1. amorphous Ga-Zn oxide (Ga:Zn = 1:5), O atom (bonded to 4 Zn; 3.18 Å from the defect) at interstitial H (charge +1; as a hydroxyl; nearest metals Zn at 2.3 Å, Zn at 2.5 Å, Zn at 2.5 Å, Zn at 2.6 Å and Zn at 2.7 Å): r2SCAN (remark: not checked against measurements; a learned potential made the glass; without the cell's charged background, about 0.2 eV higher per unit of positive charge; with the core hole its sign may differ) initial-state O 1s binding energy relative to the average for oxygen in the defect-free film 0.37 eV, initial-state O 1s core-level shift (CLS) from the same atom's binding energy in the pristine structure 0.12 eV
2. NH<sub>3</sub>-assisted Ge-Si hydrolysis step in aqueous etching of SiGe (modeled by the Ge(OH)<sub>3</sub>-SiH<sub>3</sub> cluster), plus 3 explicit H2O, etchant conc. 1 M, proceeding associatively: ωB97M-V/SMD//B3LYP-D4 (remark: this method missed its lab check) free energy of the pre-reaction complex with respect to the isolated reactants at 25 °C 20.6 kJ/mol, G(TS1) − G(separated reactants) for Ge–O bond formation with H transfer at 25 °C 42.6 kJ/mol, Gibbs energy change from the separated reactants to the first intermediate (adduct) at 25 °C 40.9 kJ/mol, Gibbs energy of the Ge–Si cleavage transition state (TS2) at 25 °C measured from the reactants at infinite separation 120.8 kJ/mol, Gibbs energy of the 2nd intermediate with respect to the infinitely separated reactants at 25 °C (bond ruptured, new group attached to the centre) 112.7 kJ/mol, ΔG(separated reactants → H-transfer TS3) at 25 °C 118.5 kJ/mol
3. Zr(NMe2)4 adsorbed on α-cristobalite SiO2(101) with 4.9 F per nm², non-dissociative adsorption, θ = 0.61 nm⁻²: r²SCAN+rVV10 (remark: at best metastable, as a reacted form is lower in r2SCAN+rVV10) deformation energy of the surface 3.40 eV, adsorbate deformation energy 1.07 eV, interaction energy between the deformed adsorbate and the deformed surface -5.40 eV, E<sub>ads</sub>,nl (nonlocal dispersion part of the adsorption energy) -0.71 eV
4. reaction of Br2 with AlCl2(SbH2)(H2O) in water to give SbH2Br and AlBrCl2(H2O), undissociated molecules at 1 mol/L in pure water, no explicit solvent: LC-ωPBE-D3(BJ)/SMD//B3LYP-D4 (remark: checked against only a few measurements) ΔG of reaction (25 °C) -294.9 kJ/mol
5. C diffusion along the Σ7 (0001) twist grain boundary in hcp Ru: r2SCAN (remark: this method missed its lab check) segregation energy relative to the most stable site in bulk Ru (negative = favourable) -1.35 eV
6. aqueous cleavage of the Si-N bond of Si(OPO(OH)2)(OH)2-NHSiH3 (a cluster model of nitride in phosphoric acid) by HF with H3O⁺, 3 additional explicit water molecules, 1 M preassociated etchant, associative pathway: LC-ωPBE-D3(BJ)/SMD//B3LYP-D4 (remark: this method missed its lab check) free energy of the pre-reaction complex with respect to the isolated reactants at 25 °C -3.7 kJ/mol
7. antipolar orthorhombic (Pbca) ZrO<sub>2</sub> co-doped with 6.25 cat.% Si and 6.25 cat.% Ti, σ = 0, single SQS configuration, Zr<sub>28</sub>Si<sub>2</sub>Ti<sub>2</sub>O<sub>64</sub>: r²SCAN+rVV10 (remark: not checked against measurements) smallest pseudocubic lattice constant 4.983 Å, b<sub>pc</sub> (a<sub>pc</sub> ≤ b<sub>pc</sub> ≤ c<sub>pc</sub>) 5.072 Å, longest edge of the pseudocubic cell 5.205 Å
8. hexagonal GaN, (P<sub>N</sub>–Mg<sub>Ga</sub>) defect complex, charge 0, spin 1/2, about C3v symmetry, nucleus: P with 3 Ga at 2.23 Å and 1 Mg at 2.49 Å, part of the defect and with the most spin: DD-PBE0 on HSE06 geometries N↑ − N↓ in the atom's Voronoi cell 0.527 electrons
9. amorphous Ga2O3, Ga atom (bonded to 5 O at 1.87 to 2.34 Å), defect-free, quenched sample 5: LAK on r²SCAN geometries (remark: such values missed their lab check; a learned potential made the glass) ⁷¹Ga quadrupolar coupling constant C_Q 14.4 MHz
10. MoN in Pnma, #62, vacancy-assisted Hf migration, on the Mo site, paired with a V_Mo, axes b < c < a: r2SCAN (remark: not checked against measurements; the perfect host can distort, which makes this less sure; a structure wasn't relaxed in its final electronic state; activation energies built on it missed their lab check) migration barrier E<sub>m</sub> (∥ [010]) 3.13 eV, upper estimate of the hopping barrier for two-dimensional migration within the (100) plane 3.18 eV, upper-bound activation energy for migration in three dimensions 3.37 eV, highest saddle-point energy for solute jumps, relative to the most stable solute–vacancy pair 3.08 eV
11. amorphous In-Ga-Zn oxide (In:Ga:Zn = 1:3:6), O atom (of a hydroxyl; neighbours Zn at 2.02 Å (which has 4 O), Zn at 2.08 Å (4 O), In at 2.46 Å (5 O); H at 0.989 Å; 0.99 Å from the defect) at interstitial H (charge +1; as a hydroxyl; nearest metals Zn at 2.2 Å, Zn at 2.4 Å, Ga at 2.4 Å, In at 2.7 Å and Zn at 2.8 Å): LAK with a full core hole on r²SCAN geometries (remark: such values missed their lab check; a learned potential made the glass) O K-edge absorption onset shift relative to the same atom without the defect 1.54 eV, O K-edge absorption centroid shift relative to the same atom without the defect 0.90 eV
12. the reaction CH2CCHC* → CH2C* + CHC* on Ir(111) precovered with 3.9 N per nm², 1.03 nm² cell: harmonic transition-state theory on optB88-vdW//rev-vdW-DF2 (remark: the same calculation in rev-vdW-DF2 missed its lab check on clean surfaces' barriers) log10 of the forward rate coefficient in s⁻¹ at 200 °C -1.1, log10 of the forward rate coefficient in s⁻¹ at 300 °C 1.5, log10 of the forward rate coefficient in s⁻¹ at 400 °C 3.4, log10 of the reverse rate coefficient in s⁻¹ per surface site at 300 °C, for unit coverages of the reacting species 4.2
13. amorphous Ga-Zn oxide (Ga:Zn = 2:1), Ga atom (bonded to 4 O; 2.43 Å from the defect) at interstitial H (charge -1; as a hydroxyl; nearest metals Ga at 2.4 Å, Zn at 2.5 Å, Zn at 2.6 Å, Zn at 2.6 Å and Ga at 2.7 Å): r2SCAN (remark: not checked against measurements; a learned potential made the glass; metals trap two of the electrons; includes a lasting rearrangement of the glass; without the cell's charged background, about 0.2 eV higher per unit of positive charge; with the core hole its sign may differ) initial-state Ga 1s binding energy relative to the average for gallium in the defect-free film 0.37 eV, initial-state Ga 1s core-level shift (CLS) from the same atom's binding energy in the pristine structure 0.42 eV
14. 4H-SiC, (Si<sub>C</sub>–Mg<sub>Si</sub>) defect complex, 4H polytype, charge +1, spin 1/2, on the hexagonal site of Si and the quasi-cubic site of C, about Cs symmetry, nucleus: C with 4 Si at 1.88 to 1.90 Å, 3.24 Å from the atom with the most spin, mean of 2 alike: r²SCAN on HSE06 geometries (remark: this charge is never the stable one; in a test radical the isotropic part was over 25% off the all-electron value) ¹³C isotropic hyperfine parameter a<sub>iso</sub> 27.1 MHz, dipolar ¹³C hyperfine coupling constant T (A∥ = a<sub>iso</sub> + 2T) 6.61 MHz
15. wurtzite InN in P63mc, W on In's site, charge +3, no free-carrier scattering, 1e20 defects/cm³, averaged over directions: HSE06 (partly with r²SCAN force constants) + T-matrix and Boltzmann transport (remark: the same calculation in r2SCAN missed its lab check on dopants that give free carriers; the defect's scattering is probably a little low; from a small supercell, whose images affect the defect strongly) drop in κ<sub>lat</sub> at T = 300 K 59 %, additional thermal resistivity at 300 K 11 m K/kW
16. substitutional F on the O site in amorphous Ga-Zn-O (Ga:Zn = 5:1), O site originally coordinated by three Ga atoms at 1.79, 1.88 and 1.91 Å: HSE06 (relaxed in HSE06) (remark: a learned potential made the glass; not checked against measurements; one site in one model; one of its charges may have a lower form; it settled at another place or with other bonds) (-/+) CTL below the CBM 0.45 eV
17. the reaction AlH(CH3)2* → AlH(CH3)* + CH3* on Al/Sc-terminated Al3Sc(111) precovered with 2.5 acac per nm², 2.03 nm² cell, acac: acetylacetonate: r²SCAN+rVV10//rev-vdW-DF2 (remark: the same calculation in rev-vdW-DF2 missed its lab check on clean surfaces' barriers; the clean surface's cell may differ in width) transition-state energy relative to that on the clean surface, both referenced to the gas phase 0.40 eV
18. amorphous In-Ga-Zn-O (In:Ga:Zn = 5:1:6), O atom (bonded to 4 Zn; 2.57 Å from the defect) at an O vacancy holding one H (charge -1; as H on metal; the missing O was bonded to 2 In and 2 Zn; nearest metals Zn at 2.0 Å, In at 2.0 Å, Zn at 2.2 Å, In at 2.4 Å and Zn at 3.1 Å): r2SCAN (remark: not checked against measurements; a learned potential made the glass; it may ionize in a larger cell; metals trap two of the electrons, and in HSE06 such forms are almost never as stable as charge +1; without the cell's charged background, about 0.2 eV higher per unit of positive charge; with the core hole its sign may differ) initial-state O 1s binding energy relative to the average for oxygen in the defect-free film 0.10 eV, initial-state O 1s core-level shift (CLS) from the same atom's binding energy in the pristine structure 0.07 eV
19. amorphous In-Ga-Zn-O (In:Ga:Zn = 3:1:1), Ga atom (bonded to 5 O at 1.82 to 2.29 Å), non-defective cell, melt-quench realization 8: LAK on r²SCAN geometries (remark: such values missed their lab check; a learned potential made the glass; the sign means little, as η is near 1) ⁷¹Ga quadrupolar coupling constant C_Q -18.3 MHz
20. interstitial H near the HfO<sub>2</sub>/In-terminated InAs(001) interface, 1.3 Å into the InAs from interface 1, the upper cation-terminated (001) face of InAs against HfO2, bonded to 1 O at charge +1, bonded to 1 O at charge -1: HSE06 (remark: one site in one model; the H stays a proton, with its electrons on the stack's own atoms; its depth differs with its charge; this method missed its lab check) effective Hubbard correlation energy U of the defect at charge 0 -3.12 eV
21. aqueous conversion of [Cu(H2P2O7)(H2O)2]⁻ (distorted T-shaped, singlet, ligand bound by 1 phosphoryl O, protonated at phosphoryl O ×2) to [Cu(H2P2O7)(H2O)]⁻ (T-shaped, singlet, ligand bound by 2 phosphoryl O, protonated at phosphoryl O ×2), balanced by liquid water; ligand, in any protonation state: pyrophosphate: ωB97M-V/SMD//B3LYP-D4 with no outer waters (remark: not checked against measurements) ΔG°(25 °C) -9.8 kJ/mol
22. the reaction SiBr3Cl* → SiBr2Cl* + Br* on Si-terminated hexagonal MoSi2(10-11): optB88-vdW//rev-vdW-DF2 (remark: the same calculation in rev-vdW-DF2 missed its lab check; the surface itself rearranges) forward barrier E<sub>a</sub>,fwd, referenced to the adsorbed reactant 0.57 eV, apparent activation barrier, referenced to the gas-phase reactant -0.07 eV
23. monoclinic HfO<sub>2</sub> in P2<sub>1</sub>/c, #14, (Vac<sub>O</sub>–Nb<sub>Hf</sub>) defect complex, most stable geometry for each charge state: r2SCAN (remark: not checked against measurements) minimum eigenvalue of the elastic dipole tensor P(q = +1), electron chemical potential at the VBM (positive for a defect that expands the host) -7.5 eV, elastic dipole tensor, middle principal component, q = +1, E<sub>F</sub> at VBM, positive if the defect expands the lattice -5.2 eV, elastic dipole tensor, max. principal value (q = +1, E<sub>F</sub> at VBM, > 0 for expansion) -1.8 eV
24. Nb<sub>2</sub>O<sub>5</sub> (amorphous), reaction Nb-O + CH3OH → Nb-OCH3 + H-O of one molecule with one Nb-O bond, representative scissile bond of 2.15 Å, attacked Nb center 6-fold coordinated by O, departing O 3-fold by Nb, angled 118° and 131° from that bond: r²SCAN+rVV10 (remark: barely checked against measurements; a learned potential made the glass; other bonds change too; probably about 0.2 eV too low, to judge by coupled cluster on molecules; the search is unsure in glasses with a metal; the attacked bond doesn't fully break) E<sub>TS</sub> (vs. free gas + empty glass) 1.69 eV